DFT results

With HSEsol, we obtain for Al3Si2C2N3 (R3m) a ΔEf of -1.05 eV atom⁻¹.

Calculations on Sb4(AsN2)(N3)11 (P1) (no spin) with r2SCAN+rVV10 yield a ΔEf of 0.59 eV atom⁻¹.

Calculations on Zn23Be2S24 (Cm) with DFT-r2SCAN yield a ΔEf of -0.94 eV atom⁻¹.

Calculations on Fe2Al3Si (Fd-3m) with DFT-r2SCAN yield a ΔEf of -0.26 eV atom⁻¹.